compound, space group, case, functional, remark, "overall reaction energy, normalized per atom removed [eV]"
(110) facet of NiF2, -, "reaction Ni* + 2 F* + 2 H(Me2amd)(g) → Ni vacancy + Ni(Me2amd)2(g) + 2 HF(g) (Me2amd = N,N'-dimethylacetamidinate) at a top Ni atom (originally bonded to 5 F), simulation cell with a 1.20 nm² cross-section parallel to the surface", HSE06-D3(BJ)//r2SCAN+rVV10, r2SCAN+rVV10 missed its lab check on which materials etch, 4.52
δ-ZnCl2(100), -, "reaction Zn* + 2 Cl* + 2 H(Me2amd)(g) → Zn vacancy + Zn(Me2amd)2(g) + 2 HCl(g) (Me2amd = N,N'-dimethylacetamidinate) at a top Zn atom (originally bonded to 4 Cl), 1.82 nm² cell", rev-vdW-DF2//r2SCAN+rVV10, r2SCAN+rVV10 missed its lab check on which materials etch, 3.49
bulk solid phase of Al2O3, R-3c, etch reaction 1/2 Al2O3(s) + 3 HCl(g) + 2 CH3CN(g) → AlCl3(CH3CN)2(g) + 1.5 H2O(g), RPBE//r2SCAN+rVV10, only r2SCAN+rVV10 has a lab check's verdict, -0.60
(-111) facet of HfF4, -, "reaction Hf* + 4 F* + 2 H2(g) → Hf vacancy + HfH2F2(g) + 2 HF(g) at a top Hf atom (originally bonded to 6 F), simulation cell with a 1.78 nm² cross-section parallel to the surface", ωB97M-V//r2SCAN+rVV10, r2SCAN+rVV10 missed its lab check on which materials etch, 7.14
(001) facet of SnF4, -, "reaction Sn* + 4 F* + 2 H2O(g) → Sn vacancy + SnF2(OH)2(g) + 2 HF(g) at a top Sn atom (originally bonded to 6 F), simulation cell with a 1.65 nm² cross-section parallel to the surface", HSE06-D3(BJ)//r2SCAN+rVV10, r2SCAN+rVV10 missed its lab check on which materials etch, 4.43
fluorinated Y2O3(111) surface of the bixbyite phase at a F coverage of 3.1 nm⁻², -, "reaction Y* + 3 F* + 2 Si(CH3)3(OCH3)(g) → Y vacancy + YF(OCH3)2(g) + 2 SiF(CH3)3(g) at a top Y atom (originally bonded to 3 O and 3 F), simulation cell with a 1.94 nm² cross-section parallel to the surface", ωB97M-V//r2SCAN+rVV10, r2SCAN+rVV10 missed its lab check on which materials etch, 9.10
bulk FeF3, R-3c, etch reaction FeF3(s) + Hacac(g) → FeF2(acac)(g) + HF(g), HSE06-D3(BJ)//r2SCAN+rVV10, only r2SCAN+rVV10 has a lab check's verdict, 1.58
bulk solid phase of CuCl2, C2/m, etch reaction CuCl2(s) + SMe2(g) → CuCl2(SMe2)(g), r2SCAN+rVV10, -, 0.60
sixfold-coordinated site on GaF3(01-12), -, "reaction Ga* + 3 F* + 2 SiBr4(g) → Ga vacancy + GaFBr2(g) + 2 SiFBr3(g) at a top Ga atom (originally bonded to 6 F), simulation cell with a 2.01 nm² cross-section parallel to the surface", rev-vdW-DF2//r2SCAN+rVV10, r2SCAN+rVV10 missed its lab check on which materials etch, 1.60
(10-10) facet of LaCl3, -, "reaction La* + 3 Cl* + 3 iPrOH(g) → La vacancy + La(OiPr)3(g) + 3 HCl(g) at a top La atom (originally bonded to 8 Cl), simulation cell with a 1.96 nm² cross-section parallel to the surface", r2SCAN+rVV10, this method missed its lab check on which materials etch, 6.72
bulk solid phase of MgCl2, R-3m, etch reaction MgCl2(s) + SMe2(g) → MgCl2(SMe2)(g), RPBE//r2SCAN+rVV10, only r2SCAN+rVV10 has a lab check's verdict, 0.81
β-phase PbF2(111), -, "reaction Pb* + 2 F* + 2 HBr(g) → Pb vacancy + PbBr2(g) + 2 HF(g) at a top Pb atom (originally bonded to 7 F), simulation cell with a 1.35 nm² cross-section parallel to the surface", RPBE//r2SCAN+rVV10, r2SCAN+rVV10 missed its lab check on which materials etch; may include a rearrangement of the surface; the vacancy's form may be peculiar to r2SCAN+rVV10, 1.80
bulk solid phase of ScF3, Pm-3m, etch reaction ScF3(s) + NMe3(g) → ScF3(NMe3)(g), ωB97M-V//r2SCAN+rVV10, only r2SCAN+rVV10 has a lab check's verdict, 2.10
LiF(100), -, "reaction Li* + F* + CF3COOH(g) → Li vacancy + Li(CF3COO)(g) + HF(g) at a top Li atom (originally bonded to 5 F), 1.18 nm² cell", HSE06-D3(BJ)//r2SCAN+rVV10, r2SCAN+rVV10 missed its lab check on which materials etch, 3.57
bulk CoO, Fm-3m, etch reaction CoO(s) + 2 HCl(g) + CO(g) → CoCl2(CO)(g) + H2O(g), HSE06-D3(BJ)//r2SCAN+rVV10, only r2SCAN+rVV10 has a lab check's verdict; another spin state is close in energy, 0.50
fluorinated In2O3(111) surface of the bixbyite phase at a F coverage of 3.4 nm⁻², -, "reaction In* + 3 F* + 3 HI(g) → In vacancy + InI3(g) + 3 HF(g) at a top In atom (originally bonded to 3 O and 3 F), simulation cell with a 1.78 nm² cross-section parallel to the surface", rev-vdW-DF2//r2SCAN+rVV10, r2SCAN+rVV10 missed its lab check on which materials etch, 2.77
bulk PdCl2, Pnnm, etch reaction PdCl2(s) + THF(g) → PdCl2(THF)(g), rev-vdW-DF2//r2SCAN+rVV10, only r2SCAN+rVV10 has a lab check's verdict, 1.50
"fluorinated monoclinic HfO2(-111), with 18.3 F per nm²", -, "reaction Hf* + 4 F* + 4 Hacac(g) → Hf vacancy + Hf(acac)4(g) + 4 HF(g) at a top Hf atom (originally bonded to 6 F; already out on the surface, 6.3 Å from its lattice site), in a rebuilt form of the surface, 1.31 nm² cell", r2SCAN+rVV10, "this method missed its lab check on which materials etch; the surface has many rebuilt forms, and lower ones may exist; the surface is metastable, as it has a lower form", 2.55
ZnF2(110) carrying one additional ZnF2 formula unit, -, "reaction Zn* + 2 F* + CH3OH(g) → ZnF(OCH3)(g) + HF(g) at the added Zn atom (originally bonded to 5 F), simulation cell with a 1.65 nm² cross-section parallel to the surface", RPBE//r2SCAN+rVV10, r2SCAN+rVV10 missed its lab check on which materials etch, 1.11
bulk Fe, Im-3m, etch reaction Fe(s) + 2 HCl(g) + pyridine(g) → FeCl2(py)(g) + H2(g) (py = pyridine), r2SCAN+rVV10, -, -0.90
bulk MgO, Fm-3m, etch reaction MgO(s) + 2 HCl(g) + THF(g) → MgCl2(THF)(g) + H2O(g), ωB97M-V//r2SCAN+rVV10, only r2SCAN+rVV10 has a lab check's verdict, 0.13
non-crystalline ZrF4, -, "reaction Zr* + 4 F* + 3 Hhfac(g) → Zr vacancy + ZrF(hfac)3(g) + 3 HF(g) at a top Zr atom (originally bonded to 6 F), simulation cell with a 1.39 nm² cross-section parallel to the surface", ωB97M-V//r2SCAN+rVV10, r2SCAN+rVV10 missed its lab check on which materials etch; one site of one small amorphous model, 2.34
bulk Ni, Fm-3m, etch reaction Ni(s) + 2 Htfac(g) → Ni(tfac)2(g) + H2(g) (tfac = trifluoroacetylacetonate), RPBE//r2SCAN+rVV10, only r2SCAN+rVV10 has a lab check's verdict; another spin state is close in energy, 0.59
bulk solid phase of CuCl, F-43m, etch reaction CuCl(s) + PMe3(g) → CuCl(PMe3)(g), rev-vdW-DF2//r2SCAN+rVV10, only r2SCAN+rVV10 has a lab check's verdict, -0.18
6-fold site of α-AlF3(01-12), -, "reaction Al* + 3 F* + 2 HCOOH(g) → Al vacancy + AlF(HCOO)2(g) + 2 HF(g) at a top Al atom (originally bonded to 6 F), simulation cell with a 1.92 nm² cross-section parallel to the surface", HSE06-D3(BJ)//r2SCAN+rVV10, r2SCAN+rVV10 missed its lab check on which materials etch, 5.08
clean NiO(100) slab, -, "reaction Ni* + 2 Htfac(g) → Ni vacancy holding 2 H + Ni(tfac)2(g) (tfac = trifluoroacetylacetonate) at a top Ni atom (originally bonded to 5 O), simulation cell with a 1.38 nm² cross-section parallel to the surface", r2SCAN+rVV10, this method missed its lab check on which materials etch; another spin state is close in energy, -0.09
SrF2(111), -, "reaction Sr* + 2 F* + 2 CH3OH(g) → Sr vacancy + Sr(OCH3)2(g) + 2 HF(g) at a top Sr atom (originally bonded to 7 F), 1.29 nm² cell", ωB97M-V//r2SCAN+rVV10, r2SCAN+rVV10 missed its lab check on which materials etch, 8.28
bulk solid phase of CaF2, Fm-3m, etch reaction CaF2(s) + CH3OH(g) → CaF(OCH3)(g) + HF(g), HSE06-D3(BJ)//r2SCAN+rVV10, only r2SCAN+rVV10 has a lab check's verdict, 5.20
CoCl2(10-14) with one added CoCl2 unit, -, "reaction Co* + 2 Cl* + 2 N2H4(g) → CoCl2(N2H4)2(g) at the added Co atom (originally bonded to 4 Cl), 1.49 nm² cell", HSE06-D3(BJ)//r2SCAN+rVV10, not checked against measurements; another spin state is close in energy, -1.08